Computed values

amorphous In-Ga-Zn oxide (In:Ga:Zn = 3:2:1), O atom (bonded to 1 In and 2 Ga; 2.78 Å from the defect) at an O vacancy holding two H (charge 0; as two H on metals; the missing O was bonded to 2 In and 2 Ga; nearest metals Ga at 1.6 Å, Ga at 1.9 Å, In at 2.9 Å, In at 3.4 Å and In at 3.5 Å)
functional: r²SCAN
remark: such values missed their lab check; a learned potential made the glass; includes a lasting rearrangement of the glass
¹⁷O quadrupole coupling C_Q (eQV_zz/h): 4.47 MHz
EFG asymmetry parameter η: 0.62

amorphous In-Ga-Zn-O (In:Ga:Zn = 3:1:1), O atom (bonded to 3 In and 1 Zn at 1.96 to 2.24 Å), defect-free, quenched sample 7
functional: LAK on r²SCAN geometries
remark: such values missed their lab check; a learned potential made the glass
¹⁷O quadrupole coupling C_Q (eQV_zz/h): -1.87 MHz

amorphous In-Zn oxide (In:Zn = 1:2), O atom (bonded to 1 In and 2 Zn; 3.33 Å from the defect) at an O vacancy holding one H (charge -1; as H on metal; the missing O was bonded to 5 Zn; nearest metals Zn at 1.8 Å, Zn at 1.9 Å, Zn at 2.1 Å, Zn at 2.2 Å and Zn at 2.3 Å)
functional: LAK on r²SCAN geometries
remark: such values missed their lab check; a learned potential made the glass; it may ionize in a larger cell; metals trap two of the electrons, and in HSE06 such forms are almost never as stable as charge +1
¹⁷O quadrupole coupling C_Q (eQV_zz/h): 4.46 MHz

amorphous In-Ga-Zn-O (In:Ga:Zn = 1:2:1), O atom (neighbours Ga at 1.85 Å (which has 4 O), Zn at 1.92 Å (4 O), In at 2.06 Å (4 O); 3.04 Å from the defect) at an O vacancy holding one H (charge +1; as H on metal; the missing O was bonded to 1 In, 1 Ga and 1 Zn; nearest metals Zn at 2.0 Å, Ga at 2.0 Å, In at 2.9 Å, Ga at 3.1 Å and Ga at 3.2 Å)
functional: r²SCAN
remark: such values missed their lab check; a learned potential made the glass
¹⁷O quadrupole coupling C_Q (eQV_zz/h): 5.87 MHz
EFG asymmetry parameter η: 0.61

non-crystalline In-Zn oxide of metal composition In:Zn = 5:1, O atom (bonded to 3 In and 1 Zn; 3.98 Å from the defect) (the lower in coupling of 2 such) at interstitial H (charge +1; as a hydroxyl; nearest metals In at 2.6 Å, In at 2.7 Å, In at 2.7 Å, In at 2.8 Å and In at 2.8 Å)
functional: HSE06 on r²SCAN geometries
remark: such values missed their lab check; a learned potential made the glass
¹⁷O quadrupole coupling C_Q (eQV_zz/h): 2.52 MHz

non-crystalline In-Ga oxide of metal composition In:Ga = 3:1, O atom (of a hydroxyl; neighbours In at 2.21 Å (which has 5 O), In at 2.22 Å (4 O); H at 0.987 Å; 0.99 Å from the defect) at interstitial H (charge -1; as a hydroxyl; nearest metals In at 2.5 Å, In at 2.6 Å, In at 2.8 Å, In at 3.0 Å and In at 3.3 Å)
functional: HSE06 on r²SCAN geometries
remark: such values missed their lab check; a learned potential made the glass; it may ionize in a larger cell; metals trap two of the electrons, and in HSE06 such forms are almost never as stable as charge +1
¹⁷O quadrupole coupling C_Q (eQV_zz/h): -4.51 MHz
EFG asymmetry parameter η: 0.73

non-crystalline Ga-Zn oxide of metal composition Ga:Zn = 5:1, O atom (bonded to 3 Ga and 1 Zn; 3.95 Å from the defect) at an O vacancy (charge 0; the missing O was bonded to 3 Ga; nearest metals Ga at 1.5 Å, Ga at 1.6 Å, Ga at 2.3 Å, Ga at 3.4 Å and Ga at 3.4 Å)
functional: LAK on r²SCAN geometries
remark: such values missed their lab check; a learned potential made the glass
¹⁷O quadrupole coupling C_Q (eQV_zz/h): 3.34 MHz

amorphous In-Ga-Zn-O (In:Ga:Zn = 1:1:2), O atom (bonded to 2 In and 1 Ga; 3.97 Å from the defect) at interstitial H (charge +1; as a hydroxyl; nearest metals Zn at 2.3 Å, Zn at 2.4 Å, Ga at 2.8 Å, Zn at 3.1 Å and Ga at 3.2 Å)
functional: r²SCAN
remark: such values missed their lab check; a learned potential made the glass
¹⁷O quadrupole coupling C_Q (eQV_zz/h): 5.13 MHz
EFG asymmetry parameter η: 0.46

non-crystalline In-Ga oxide of metal composition In:Ga = 1:2, O atom (bonded to 1 In and 2 Ga at 1.81 to 2.19 Å), defect-free, quenched sample 8
functional: r²SCAN with semicore states
remark: such values missed their lab check; a learned potential made the glass
¹⁷O quadrupole coupling C_Q (eQV_zz/h): 5.68 MHz

non-crystalline In-Zn oxide of metal composition In:Zn = 2:1, O atom (bonded to 3 In; 3.90 Å from the defect) at an O vacancy holding two H (charge 0; as two H on metals; the missing O was bonded to 3 In and 1 Zn; nearest metals In at 2.0 Å, In at 2.1 Å, In at 2.4 Å, Zn at 2.7 Å and In at 3.3 Å)
functional: HSE06 on r²SCAN geometries
remark: such values missed their lab check; a learned potential made the glass
¹⁷O quadrupole coupling C_Q (eQV_zz/h): 4.09 MHz

amorphous In-Ga-Zn oxide (In:Ga:Zn = 5:1:3), O atom (bonded to 3 In and 1 Zn at 2.14 to 2.19 Å), defect-free, quenched sample 6
functional: LAK on r²SCAN geometries
remark: such values missed their lab check; a learned potential made the glass
¹⁷O quadrupole coupling C_Q (eQV_zz/h): -2.57 MHz

amorphous In-Ga-Zn-O (In:Ga:Zn = 1:3:2), O atom (bonded to 2 In and 1 Ga at 1.80 to 2.13 Å), defect-free, quenched sample 6
functional: LAK on r²SCAN geometries
remark: such values missed their lab check; a learned potential made the glass
¹⁷O quadrupole coupling C_Q (eQV_zz/h): 3.80 MHz

amorphous In2O3, O atom (neighbours In at 2.07 Å (which has 4 O), In at 2.14 Å (5 O), In at 2.19 Å (6 O), In at 2.25 Å (5 O); 2.76 Å from the defect) at interstitial H (charge -1; as H on metal; nearest metals In at 1.9 Å, In at 2.8 Å, In at 2.8 Å, In at 3.1 Å and In at 3.5 Å)
functional: LAK on r²SCAN geometries
remark: such values missed their lab check; a learned potential made the glass; usually not the lowest form at this charge
¹⁷O quadrupole coupling C_Q (eQV_zz/h): -2.52 MHz
EFG asymmetry parameter η: 0.72

amorphous In-Ga-Zn-O (In:Ga:Zn = 2:1:2), O atom (bonded to 1 Ga and 3 Zn; 3.36 Å from the defect) at an O vacancy (charge 0; the missing O was bonded to 1 In, 1 Ga and 1 Zn; nearest metals Ga at 1.6 Å, In at 1.6 Å, Zn at 2.0 Å, In at 3.3 Å and Zn at 3.4 Å)
functional: LAK on r²SCAN geometries
remark: such values missed their lab check; a learned potential made the glass
¹⁷O quadrupole coupling C_Q (eQV_zz/h): 2.96 MHz

non-crystalline InGaZnO4, O atom (bonded to 1 In and 2 Ga; 3.61 Å from the defect) at an O vacancy (charge +2; the missing O was bonded to 1 In and 2 Zn; nearest metals Zn at 2.0 Å, In at 2.2 Å, Zn at 2.4 Å, Ga at 2.7 Å and Ga at 2.7 Å)
functional: LAK on r²SCAN geometries
remark: such values missed their lab check; a learned potential made the glass
¹⁷O quadrupole coupling C_Q (eQV_zz/h): 4.10 MHz

non-crystalline Ga2O3, O atom (bonded to 3 Ga; 2.77 Å from the defect) at an O vacancy holding one H (charge -1; as H on metal; the missing O was bonded to 3 Ga; nearest metals Ga at 1.6 Å, Ga at 1.9 Å, Ga at 2.1 Å, Ga at 3.2 Å and Ga at 3.4 Å)
functional: LAK on r²SCAN geometries
remark: such values missed their lab check; a learned potential made the glass; metals trap two of the electrons
¹⁷O quadrupole coupling C_Q (eQV_zz/h): 5.95 MHz